V7CrO12 [R3]
functional: DFT (r2SCAN)
volume: 9.9 Å³/atom

TiSi39C40 [Pm], wavelength: 355, thickness: 2000, diameter: 80, bias: 5, gap: HSE06, bands: semilocal
functional: AMSET (on r²SCAN's bands)
mobility of electrons in the photodiode: 1304.1 cm²/(V s)
mobility of holes in the photodiode: 237.0 cm²/(V s)

W2ZrN4 [P-31m]
functional: DFT (r2SCAN)
shear modulus: 164 GPa
Young's modulus: 407 GPa

ZnCa4Si7 [C2]
functional: anisotropic Eliashberg theory in r²SCAN
superconducting temperature by anisotropic Eliashberg theory in r2SCAN, with any correction for spin-orbit coupling: 0.4 K